Computed values

[DFT-PBEsol] ordered MgS₀.₅Se₀.₅ [#156]: computed direct gap Eg,dir = 2.562 eV
[DFT-HSE06] TaCu₃Se₄ [#215], in the unit cell of Cu₃TaS₄: computed direct gap Eg,dir = 2.656 eV
[GW (G0W0 from PBE)] Al₂GaAs₃ [#156]: computed direct gap Eg,dir = 1.907 eV
[HSE06@PBE] Zn₄CdMgO₆ [#10], -0.8% isotropic strain within the (001) plane: computed direct gap Eg,dir = 2.752 eV
[DFT-r2SCAN] Ba3Si6N2O12 [P-3], -2% uniaxial strain along [1-100]: computed direct gap Eg,dir = 5.617 eV
[HSE06@PBE] Hf₂Ba₂O₅S [#139], uniaxially strained by -2.25% along [110]: computed direct gap Eg,dir = 3.330 eV
[HSE06@PBE] argutite (GeO₂), at 2.5 GPa: computed direct gap Eg,dir = 3.557 eV [expt.: GeO2 (rutile, P42/mnm) at ambient pressure: band gap = 4.6 eV]
[HSE06@PBE] Sn₂Ca₂SrBa [#31], strained +1.8% in shear between [001] and [100] (remark: doubtful: the step to a band edge, which was taken from another method's bands, may not hold here): computed direct gap Eg,dir = 0.591 eV
[DFT-PBEsol] AlGaSc₂O₆ [#8], in the unit cell of In₂GaAlO₆: computed direct gap Eg,dir = 3.443 eV
[RPBE+SOC] Sn₃S₂Se [#164]: computed direct gap Eg,dir = 0.186 eV
[HSEsol] SbAsNb₂O₈ [#1]: computed direct gap Eg,dir = 3.024 eV
[DFT-PBEsol] Sn₃TiO₈ [#71], uniaxially strained by -4.5% along [100]: computed direct gap Eg,dir = 1.856 eV
[HSE06@PBE] alpha-Hg2MoO4 [C2/c]: computed direct gap Eg,dir = 2.688 eV
[DFT-PBEsol] Sn₂AlLiO₆ [#146], +2.4% equibiaxial strain in (0001), other strain components zero: computed direct gap Eg,dir = 2.276 eV
[PBE+D3(BJ)] Li₄SiGeO₆ [#8], uniaxially strained by -2.4% along [001]: computed direct gap Eg,dir = 4.694 eV
[DFT-r2SCAN] ordered Sc₀.₅Ga₀.₅N [#164], in the unit cell of ScInN₂: computed direct gap Eg,dir = 1.272 eV